First-principles data

HSE06 predicts that TiCu2Pt2 (space group I4/mmm) has an atomic volume of 14.2 Å3/atom.
PBEsol predicts that B2 K1 Nb1 O6 (space group R-3, no. 148) has an atomic volume of 12.6 Å3/atom.
r2SCAN gives Ga2 S1 Se1 Te2 Zn1 (space group P1, no. 1) ((100) plane strained biaxially by +0.8%) an atomic volume of 27.0 Å3/atom.
PBEsol gives Al1 As1 P1 Y1 (space group R3m, no. 160) an atomic volume of 26.3 Å3/atom.